Simulation summary

As measured, ZrC (Fm-3m) has a mean surface energy of 0.9 J/m².
Q: What does DFT-LDA give for the (110) surface of rock-salt ZrC (Fm-3m) (10.0 Å film) (remark: doubtful: it includes the strain energy of another functional's geometry)?
A: The surface energy is 3.61 J/m^2.